DFT results

compound	symmetry	case	method	result
SnNbPb2O6	P4mm, tetragonal	-	DFT (r2SCAN)	density of states N(E) averaged over approximately EF ± 0.2 eV 0.142 states/eV per atom
Rh5Re3	Pmm2, orthorhombic	-	DFT (LDA)	density of states N(E) averaged over approximately EF ± 0.2 eV 0.913 states/eV per atom
SnC	R-3m, rhombohedral	-	DFT (LDA)	density of states N(E) averaged over approximately EF ± 0.2 eV 0.134 states/eV per atom
WC	R3m	-2.4% biaxial strain in the (0001) plane	DFT (LDA)	density of states N(E) averaged over approximately EF ± 0.2 eV 0.372 states/eV per atom; avg. Fermi velocity vF 4.691 10⁵ m/s; total energy per atom referenced to zero strain 27.09 meV atom⁻¹; half-trace of the in-plane stress tensor (compression negative) -19.26 GPa